Simulation summary

RbH$_4$VO$_2$F$_4$ (C2/c, no. 15), Va$_{\mathrm{F}}^{0}$ defect (site 2 of 2), supercell size: 24 atoms / r2SCAN / cell spin magnetic moment: 5 Bohr magnetons / maximum local spin moment: 2.200 Bohr magnetons
AsOF (P2$_1$/c, no. 14), Ge$_{\mathrm{As}}$ defect, substitution level 1/8 / r2SCAN / cell spin magnetic moment: 1 Bohr magnetons / maximum local spin moment: 0.163 Bohr magnetons
CrRuIr$_6$ (P4/mmm, no. 123), Co$_{\mathrm{Ru}}$ defect, substitution level 1/4 / r2SCAN (remark: doubtful) / cell spin magnetic moment: 9.452 Bohr magnetons
CdGa$_5$Al$_5$O$_{16}$ (Cm, no. 8), v$_{\mathrm{Ga}}^{0}$ defect (site 1 of 4), supercell size: 27 atoms / TASK / cell spin magnetic moment: 2.993 Bohr magnetons / maximum local spin moment: 0.544 Bohr magnetons
Ga$_3$Al$_4$N$_7$ (Cm, no. 8), Fe$_{\mathrm{Ga}}$ defect (site 3 of 3), substitution level 1/6 / TASK / cell spin magnetic moment: 5 Bohr magnetons / maximum local spin moment: 4.013 Bohr magnetons
Ruddlesden-Popper Sr2TiO4 (I4/mmm), Ag substituting for Ti, 1 in 5 / r2SCAN / cell spin magnetic moment: 1 Bohr magnetons / maximum local spin moment: 0.382 Bohr magnetons
Ga$_2$Si$_2$O$_7$ (C2/m, no. 12), Pb$_{\mathrm{Ga}}$ defect, substitution level 1/8 / r²SCAN+rVV10 / cell spin magnetic moment: 1 Bohr magnetons / maximum local spin moment: 0.210 Bohr magnetons
CaTl$_2$O$_4$ (Cmcm, no. 63), v$_{\mathrm{Tl}}^{0}$ defect, supercell size: 42 atoms / r2SCAN (remark: doubtful) / cell spin magnetic moment: 2.999 Bohr magnetons / maximum local spin moment: 0.781 Bohr magnetons
AgTeO$_3$ (P2$_1$/m, no. 11), As$_{\mathrm{Te}}$ defect (6-fold site), substitution level 1/8 / r²SCAN+D3(BJ)-ATM / cell spin magnetic moment: 0.999 Bohr magnetons / maximum local spin moment: 0.182 Bohr magnetons
InSiTe$_3$ (P-31m, no. 162), Bi$_{\mathrm{Si}}$ defect, 16.7% Bi doping / M06-SX / cell spin magnetic moment: 1 Bohr magnetons / maximum local spin moment: 0.123 Bohr magnetons
ZnBr$_2$ (P4$_2$/nmc, no. 137), Ga$_{\mathrm{Zn}}$ defect, substitution level 1/8 / rVV10 (remark: doubtful) / cell spin magnetic moment: 0.109 Bohr magnetons / maximum local spin moment: 0.031 Bohr magnetons
Zr$_2$TiGeO$_8$ (I-4, no. 82), Al$_{\mathrm{Ge}}$ defect, substitution level 1/4 / LDA (remark: doubtful: the moment doesn't fit the electron count, so bands are partly filled on this k-mesh) / cell spin magnetic moment: 0.549 Bohr magnetons / maximum local spin moment: 0.043 Bohr magnetons